{"formula": "Hf2ZrSnO8", "sg": "Fmm2", "case": "neutral O vacancy (3-fold site), 24-atom cell, from the pure elements", "xc": "r²SCAN", "remark": "doubtful: a label or description may not fit the structure that was computed", "formation energy [eV]": 3.75}
{"formula": "H-phase Ti2AlN", "case": "point defect H_i⁰, pure-element reservoirs, 32-atom supercell", "xc": "LDA", "remark": "doubtful: it includes the strain energy of another functional's geometry", "formation energy [eV]": -0.38}
{"formula": "Mo1 S4 Ta1", "sg": "P-6m2, #187", "case": "point defect v_Ta⁰, pure-element reservoirs, 24-atom supercell", "xc": "PBE+D3(BJ)", "formation energy [eV]": 5.56}
{"formula": "TaW3Se8", "sg": "Pmm2", "case": "neutral W interstitial, 24-atom cell, from the pure elements", "xc": "PET-OMAD-S (machine-learned potential)", "remark": "doubtful: it includes the strain energy of another functional's geometry", "formation energy [eV]": 2.84}
{"formula": "As1 In3 P2", "sg": "Imm2, #44", "case": "point defect v_As⁰, pure-element reservoirs, 30-atom supercell", "xc": "PBEsol", "formation energy [eV]": 2.54}
{"formula": "Mo1 Te4 Ti1", "sg": "P-6m2, #187", "case": "point defect Mo_Ti⁰, (0001) biaxial strain ε = +1.5%, 24-atom cell, relative to the pure elements", "xc": "rev-vdW-DF2", "formation energy [eV]": 1.62}
{"formula": "YSc3B8", "sg": "P6/mmm", "case": "neutral Sc vacancy, 24-atom cell, from the pure elements", "xc": "rSCAN", "remark": "doubtful: it includes the strain energy of another functional's geometry", "formation energy [eV]": 5.29}
{"formula": "A-type yttrium oxide", "case": "point defect v_O⁰ (4-fold site), Y-rich limit, 30-atom supercell", "xc": "PBE", "remark": "doubtful: it includes the strain energy of another functional's geometry", "formation energy [eV]": 0.47}
{"formula": "Mg2 N4 Si1 Sn1", "sg": "I-4, #82", "case": "point defect Si_Sn⁰, pure-element reservoirs, 40-atom supercell", "xc": "PET-OMat-S (machine-learned potential)", "formation energy [eV]": -2.78}
{"formula": "Ge1 Si1", "sg": "R-3m, #166", "case": "point defect Ge_Si⁰, Si-rich limit, 64-atom supercell", "xc": "MACE-MPA-0 (machine-learned potential)", "formation energy [eV]": -0.06}
{"formula": "Ga2 In2 S1 Se3", "sg": "P3m1, #156", "case": "point defect Se_S⁰, pure-element reservoirs, 32-atom supercell", "xc": "SevenNet-l3i5+D3(BJ) (machine-learned potential)", "formation energy [eV]": 0.13}
{"formula": "Nb1 S7 Se1 Ta3", "sg": "P3m1, #156", "case": "point defect v_S⁰ (site 5 of 7), pure-element reservoirs, 36-atom supercell", "xc": "r2SCAN+D3(BJ)", "formation energy [eV]": 2.82}
{"formula": "Al2AsSb", "sg": "P3m1", "case": "neutral As vacancy (site 3 of 3), 48-atom cell, from the pure elements", "xc": "MACE-MPA-0 (machine-learned potential)", "formation energy [eV]": 3.15}
{"formula": "Mo1 Se1 Te3 W1", "sg": "P3m1, #156", "case": "point defect Mo_Te⁰ (site 1 of 3), pure-element reservoirs, 24-atom supercell", "xc": "rev-vdW-DF2", "formation energy [eV]": 3.93}
{"formula": "BaCdSnH2", "sg": "P3m1", "case": "neutral Sn vacancy, 40-atom cell, from the pure elements", "xc": "PBEsol", "formation energy [eV]": 2.28}
{"formula": "GeSi7", "sg": "Pm", "case": "neutral Ge vacancy (site 2 of 2), 32-atom cell, Ge-rich", "xc": "PET-MAD-S 1.6 (machine-learned potential)", "formation energy [eV]": 4.00}
{"formula": "C1 N2 Nb1 W2", "sg": "P-6m2, #187", "case": "point defect W_Nb⁰, pure-element reservoirs, 24-atom supercell", "xc": "PBEsol", "formation energy [eV]": 2.12}
{"formula": "Ge3 Si4 Sn1", "sg": "R3m, #160", "case": "point defect v_Si⁰ (site 3 of 4), pure-element reservoirs, 32-atom supercell", "xc": "SevenNet-l3i5 (machine-learned potential)", "formation energy [eV]": 0.69}
{"formula": "CdI2-type platinum diselenide", "case": "point defect v_Se⁰, Pt-rich limit, 27-atom supercell", "xc": "PBEsol", "formation energy [eV]": 1.57}
{"formula": "Ge1 O4 Si1", "sg": "C222_1, #20", "case": "point defect v_O⁰ (site 1 of 2), pure-element reservoirs, 24-atom supercell", "xc": "vdW-DF-C09", "remark": "doubtful: it includes the strain energy of another functional's geometry", "formation energy [eV]": 4.03}
{"formula": "thallium tetrafluoroaluminate (TlAlF4)", "sg": "I4/mcm, #140", "case": "point defect v_Al⁰, pure-element reservoirs, 24-atom supercell", "xc": "PBEsol", "formation energy [eV]": 13.49}
{"formula": "Ge2 Si5", "sg": "P1, #1", "case": "point defect v_Si⁰ (site 4 of 10), Ge-rich limit, 28-atom supercell", "xc": "PBEsol", "formation energy [eV]": 2.74}
{"formula": "Zn2SnGeO6", "sg": "R3", "case": "neutral Sn-on-Ge antisite, 40-atom cell, from the pure elements", "xc": "SevenNet-l3i5 (machine-learned potential)", "formation energy [eV]": 0.05}
{"formula": "Nb1 W4", "sg": "I4/mmm, #139", "case": "point defect v_W⁰ (next to 8 W), W-rich limit, 25-atom supercell", "xc": "SCAN", "remark": "doubtful: it includes the strain energy of another functional's geometry", "formation energy [eV]": 4.68}
{"formula": "Al8 Cu2 Rh1 Ti1", "sg": "P422, #89", "case": "point defect v_Cu⁰ (site 1 of 2), pure-element reservoirs, 24-atom supercell", "xc": "MACE-MPA-0 (machine-learned potential)", "formation energy [eV]": 1.49}
{"formula": "Ca1 Si1 Sr1", "sg": "Pnma, #62", "case": "point defect v_Si⁰, pure-element reservoirs, 24-atom supercell", "xc": "MACE-MPA-0 (machine-learned potential)", "formation energy [eV]": 2.22}
{"formula": "Ge2 Mo1 Si2 W1", "sg": "Cm, #8", "case": "point defect v_Si⁰ (next to 5 Ge, 3 Mo and 2 W), pure-element reservoirs, 36-atom supercell", "xc": "PET-MAD-S 1.6 (machine-learned potential)", "formation energy [eV]": 1.34}
{"formula": "C1 Ge3 Si4", "sg": "P-43m, #215", "case": "point defect Si_C⁰, pure-element reservoirs, 32-atom supercell", "xc": "MACE-MPA-0 (machine-learned potential)", "formation energy [eV]": -1.01}
{"formula": "Mg1 O2 Zn1", "sg": "P3m1, #156", "case": "point defect Mg_i⁰, pure-element reservoirs, 36-atom supercell", "xc": "MACE-MPA-0 (machine-learned potential)", "formation energy [eV]": 1.16}
{"formula": "GST (Ge2Sb2Te5)", "sg": "Cm, #8", "case": "point defect v_Te⁰ (site 3 of 5), pure-element reservoirs, 36-atom supercell", "xc": "PBEsol", "remark": "doubtful: it includes the strain energy of another functional's geometry", "formation energy [eV]": 1.40}
{"formula": "P-Ti3AlC", "case": "point defect O_i⁰, pure-element reservoirs, 40-atom supercell", "xc": "LAK", "remark": "doubtful: it includes the strain energy of another functional's geometry", "formation energy [eV]": -4.22}
{"formula": "sulvanite copper niobium sulfide", "sg": "P-43m, #215", "case": "point defect v_Nb⁰, pure-element reservoirs, 32-atom supercell", "xc": "MACE-MPA-0 (machine-learned potential)", "formation energy [eV]": 5.77}